Simulation summary

Within rev-vdW-DF2, AlH(CH₃) adsorbed on (110)-oriented, Al/Ni-terminated NiAl after prior adsorption of 3.2 PF₃ per nm² (slab area 0.94 × 10⁻¹⁴ cm² per cell) is found to have a q_Bader(ads) of 0.72 e, a work function change upon adsorption, ΔΦ of -0.25 eV and a harmonic ν_max of the adsorbate of 3027 1/cm. CH₂ adsorbed on the CH₃-precovered Si-terminated NiSi₂(111) surface (5.2 CH₃/nm²) (slab area 1.15 × 10⁻¹⁴ cm² per cell) was studied in rev-vdW-DF2, where its q_Bader(ads) equals -0.91 e, its work function change upon adsorption, ΔΦ equals -0.10 eV and its harmonic ν_max of the adsorbate equals 3087 1/cm.